Computed values

Calculations on GaAs in F-43m (in shear on (110) along [001], other stresses relaxed) with r2SCAN meta-GGA yield an E<sub>strain</sub> at shear strain γ = 21% of 186.2 meV atom⁻¹, an E<sub>strain</sub> at shear strain γ = 24.5% of 251.2 meV atom⁻¹, an E<sub>strain</sub> at shear strain γ = 28% of 325.2 meV atom⁻¹, an E<sub>strain</sub> at shear strain γ = 31.5% of 407.6 meV atom⁻¹, an E<sub>strain</sub> at shear strain γ = 33.2% of 453.2 meV atom⁻¹ and an E<sub>strain</sub> at shear strain γ = 35% of 500.3 meV atom⁻¹.
Calculations on the reaction [C4H4S]* + Ru(tmm)(CO)3 → [C4H4S]Ru(tmm)(CO)2* + CO (Ru(tmm)(CO)3 = tricarbonyl(trimethylenemethane)ruthenium) at a full inhibitor layer of thiophene (bound by thiophene → C4H4S*; 2.5 per nm²), less one molecule per cell, on clean Ru(0001) (A = 1.57 nm², P = 10 Pa) with transition-state theory on optB88-vdW//r2SCAN+rVV10 (remark: not checked against measurements; from a constrained structure, not a true saddle; the top may be a constrained point on the way into the layer; with estimated vibrations) yield a decadic logarithm of the rate coefficient in s⁻¹ for reaction out of the adsorbed state at 250 °C of 7.3.